According to rev-vdW-DF2, SnSiC2 [No. 122] has an electron effective mass of 0.28 electron masses.

According to PBE+D3, PbSiN2 [P3m1] (remark: doubtful) has an electron effective mass of 0.58 electron masses.

According to LAK, LiCu2VS4 [No. 111] (remark: doubtful) has an electron effective mass of 3.34 electron masses.

At the GGA-PBE level, BaSrTiSnO6 [No. 82] shows an electron effective mass of 0.52 electron masses.